Computed values

[rigid-ion Morse (force field)] MgZnO₂ (space group P3m1, #156), (0001) plane strained biaxially by -4.5%: strain energy = 28.29 meV atom⁻¹, average in-plane stress (tensile positive) = -9.172 GPa
[r²SCAN] zinc-blende AlP: mean atomic volume = 20 A^3/atom